With RPBE on r2SCAN geometries, we obtain for vacancy-mediated Cu diffusion in ScAl [No. 221] (on Sc's site, paired with a vacancy of Sc, rich limits set by the pure elements or spontaneous vacancies, ignoring other compounds) (remark: the same calculation in r2SCAN missed its lab check; the whole cell distorts, so it may depend on the cell's size; may not be converged with the cell's size; an upper bound; diffusion in real samples may be far faster) a Sc-rich activation energy for diffusion via equilibrium vacancies of 2.40 eV and an Al-rich activation energy for diffusion via equilibrium vacancies of 1.54 eV.